First-principles data

* MoZn7 (Fm-3m, #225): r²SCAN shear elastic modulus 52 GPa, elastic modulus 135 GPa
* MnGeO3 (C2/c): r2SCAN+U shear elastic modulus 51 GPa, elastic modulus 133 GPa
* Ni7Ir3 (C2/m, #12): r²SCAN shear elastic modulus 108 GPa, elastic modulus 282 GPa
* Ti3GaC2 (P63/mmc): LDA shear elastic modulus 140 GPa, elastic modulus 335 GPa
* RbC4N5 (P21/c, #14): r²SCAN shear elastic modulus 6 GPa, elastic modulus 15 GPa
* D8m Cr5Si3: GGA-PBEsol shear elastic modulus 146 GPa, elastic modulus 365 GPa
* NaYbSe2 (R-3m, #166): r2SCAN+rVV10 shear elastic modulus 25 GPa, elastic modulus 63 GPa
* Ba4Sb2O (I4mm, #107): r2SCAN+rVV10 shear elastic modulus 21 GPa, elastic modulus 53 GPa
* GaZr3Te3 (P21/m): GGA-PBEsol shear elastic modulus 37 GPa, elastic modulus 93 GPa
* L12 Co3Pt: r²SCAN shear elastic modulus 100 GPa, elastic modulus 259 GPa
* LiTa3O8 (P21/c): r²SCAN shear elastic modulus 71 GPa, elastic modulus 178 GPa
* Li5RhZn2 (Pbam, #55): r²SCAN shear elastic modulus 15 GPa, elastic modulus 39 GPa
* BeGeAsP (Cc, #9): r²SCAN shear elastic modulus 64 GPa, elastic modulus 154 GPa
* Sc2GeTe4 (C2/m, #12): r2SCAN+rVV10 shear elastic modulus 25 GPa, elastic modulus 63 GPa
* Sc4NiRh3 (P4/mmm): r²SCAN shear elastic modulus 53 GPa, elastic modulus 142 GPa
* Zn2SiSe4 (I-4, #82): r2SCAN+rVV10 shear elastic modulus 29 GPa, elastic modulus 74 GPa
* Li4La3Au4 (Immm): r²SCAN shear elastic modulus 17 GPa, elastic modulus 47 GPa
* Mn2Co5SiB2 (P4/mbm, #127): r²SCAN shear elastic modulus 132 GPa, elastic modulus 334 GPa
* Ti2CrRh (P4/mmm): r²SCAN shear elastic modulus 89 GPa, elastic modulus 227 GPa
* ScHfCN (R3m, #160): r²SCAN shear elastic modulus 172 GPa, elastic modulus 410 GPa
* Ag8Hg16In7NbSe32 (P1, #1): r2SCAN+rVV10 shear elastic modulus 12 GPa, elastic modulus 32 GPa
* PbSnTeSe (R3m, #160): r2SCAN+rVV10 shear elastic modulus 26 GPa, elastic modulus 66 GPa
* Ba2Hf7O16 (R-3, #148): r²SCAN shear elastic modulus 90 GPa, elastic modulus 235 GPa
* Ca3SiO4Cl2 (P21/c, #14): r²SCAN shear elastic modulus 30 GPa, elastic modulus 74 GPa
* Tb5BS4 (I4/m): r2SCAN+rVV10 shear elastic modulus 66 GPa, elastic modulus 162 GPa
* La3MgO (Pm-3m, #221): r2SCAN+rVV10 shear elastic modulus 35 GPa, elastic modulus 89 GPa
* NbNiAs (Pnma): GGA-PBEsol shear elastic modulus 83 GPa, elastic modulus 220 GPa
* Th3GeTe2 (Fddd, #70): r2SCAN+rVV10 shear elastic modulus 31 GPa, elastic modulus 82 GPa
* CuGeAsTe (Pmn21, #31): r2SCAN+rVV10 shear elastic modulus 30 GPa, elastic modulus 79 GPa
* LaSn5 (Pmma, #51): r2SCAN+rVV10 shear elastic modulus 21 GPa, elastic modulus 57 GPa
* PbSnS2 (P21/m): r2SCAN+rVV10 shear elastic modulus 20 GPa, elastic modulus 50 GPa
* Nb4GaC2 (P63/mmc, #194): r²SCAN shear elastic modulus 116 GPa, elastic modulus 294 GPa